formula	space group	case	theory	remark	result	measured
orthorhombic lutetium tantalate (LuTaO$_{4}$)	Pnna	-	r²SCANh	-	computed least direct gap 5.71 eV; computed band gap with spin-orbit coupling 5.63 eV; density 9.90 g/cm³; energy above competing phases 6 meV/atom	LuTaO4 (phase not stated): density 9.75 g/cm³
chalcopyrite lithium gallium telluride	-	-	r²SCAN+rVV10	-	shear modulus 14 GPa; Young's modulus 37 GPa	-
BaCaSc2O5	P4/mmm	-	DFT-PBE	-	formation energy -3.17 eV/atom	-
monoclinic Ir$_{3}$As$_{2}$P$_{4}$	P2$_{1}$/c	-	DFT-r2SCAN	-	shear modulus 132 GPa; Young's modulus 323 GPa	-
tetragonal lanthanum platinum borocarbide (LaPt$_{2}$B$_{2}$C)	I4/mmm	-	DFT-r2SCAN	-	density 11.53 g/cm³; energy above competing phases 20 meV/atom; cohesive energy 6.60 eV/atom; states at Fermi level 0.34 per eV per atom	-
hexagonal Co$_{5}$Pd	P$\bar{6}$2m	-	DFT-r2SCAN	-	largest atomic moment 1.98 μB; magnetisation 1.60 T; size of the spin polarisation at Fermi level 70 %; lead of parallel spins over the best other order 163 meV per magnetic atom	-
tetragonal Ta$_{4}$MoC$_{5}$	I4/m	compare: mixture	PBE against the same mixture	-	energy in PBE above the mixture of its competing phases 56 meV per atom	-
orthorhombic AuScF$_{6}$	Cmcm	-	r²SCAN+rVV10	-	shear modulus 18 GPa; Young's modulus 47 GPa	-
monoclinic Cu$_{2}$SnTe$_{3}$	Cc	-	DFT-HSE06	-	magnetic moment 0.00 μB/atom	-
Fe4CrO8	R3m	-	r²SCAN+U	-	volume 10.9 Å³/atom	-
orthorhombic cobalt trifluoride (CoF$_{3}$)	Cmmm	-	r²SCAN+U fit to orders, Monte Carlo	-	Néel temperature by the fit to orders 620 K	CoF3 (rhombohedral): Néel temperature 460 K (G-type)
monoclinic arsenic trisulfide (As$_{2}$S$_{3}$)	Cm	-	r²SCAN+rVV10	-	formation energy -0.14 eV/atom	As2S3 (orpiment, P21/c): formation enthalpy -22.156 kcal/mol (298 K)
orthorhombic ScTeI	Pmmn	-	r²SCAN+rVV10	-	magnetic moment 0.00 μB/atom	-
triclinic Na$_{4}$Fe$_{2}$O$_{5}$	P$\bar{1}$	-	DFT-r2SCAN	-	largest atomic moment 3.46 μB; magnetisation 0.00 T; lead of parallel spins over the best other order -194 meV per magnetic atom	-
La3Co2Si2N3	I4/mmm	-	DFT-r2SCAN	-	density 6.65 g/cm³; energy above competing phases -65 meV/atom; cohesive energy 5.70 eV/atom; states at Fermi level 0.35 per eV per atom	-
tetragonal LiMn$_{5}$O$_{8}$	I$\bar{4}$m2	-	DFT-r2SCAN	-	density 4.65 g/cm³; energy above competing phases 32 meV/atom; cohesive energy 4.97 eV/atom; states at Fermi level 0.32 per eV per atom	-
Hg4O2BrF	Cc	-	r²SCAN+D4	-	formation energy -0.66 eV/atom	-
fluorite-type lead fluoride	-	-	r²SCANh	-	computed least direct gap 5.82 eV; density 7.88 g/cm³; energy above competing phases -197 meV/atom	band gap 5.0 eV (cubic), density 7.79 g/cm³ (fluorite, 300 K, X-ray density)
Lu4Ge2O	I4/mmm	-	DFT-r2SCAN	the magnetic order is undecided	magnetic moment 0.20 μB/atom	-
Rb2CuFeCl6	C2/m	-	r²SCAN+U+rVV10	-	formation energy -1.53 eV/atom	-
orthorhombic Ta$_{3}$Re$_{2}$GeSi$_{2}$	Cmcm	-	DFT-r2SCAN	-	bulk modulus 234 GPa	-
orthorhombic GeClF$_{3}$	Cmc2$_{1}$	-	DFT-HSE06	-	computed band gap 6.46 eV	-
tetragonal NaZnP	P4/nmm	gap: HSE06, wavelength: 589, thickness: 500	an independent-particle absorption spectrum (r²SCAN, shifted to HSE06's gap)	-	computed height of the onset of absorption above the band gap 0.53 eV; refractive index at 589 nm 3.13; birefringence at 589 nm 0.267	-
cubic perovskite KOsO$_{3}$	-	-	DFT-PBE	-	volume 12.0 Å³/atom	-
monoclinic CuCo(CN)$_{2}$	Cc	-	DFT-r2SCAN	-	formation energy 0.38 eV/atom	-
α-TeO2	P41212	-	DFT-PBE	-	formation energy -0.98 eV/atom	formation enthalpy -77.69 kcal/mol (298 K)
trigonal manganese(II) bromide (MnBr$_{2}$)	P$\bar{3}$1m	-	DFT-r2SCAN	-	density 4.60 g/cm³; energy above competing phases 53 meV/atom; cohesive energy 3.15 eV/atom	MnBr2 (P-3m1): density 4.38 g/cm³ (given as specific gravity), cohesive energy 3.09 eV per atom (heats of formation)
cubic TlSbO$_{3}$	I2$_{1}$3	-	r²SCAN+rVV10	-	density 7.94 g/cm³; energy above competing phases 102 meV/atom; cohesive energy 4.07 eV/atom	-
ScCrN2	R-3m	-	DFT-HSE06	-	computed least direct gap 2.51 eV	-
tetragonal LaYSi$_{4}$	I$\bar{4}$m2	-	DFT-r2SCAN	-	magnetic moment 0.00 μB/atom	-
Ba2PtO2	I4/mmm	-	DFT-r2SCAN	-	formation energy -2.18 eV/atom	-
FeB-type EuCu	-	-	DFT-r2SCAN	-	magnetic moment 3.68 μB/atom	-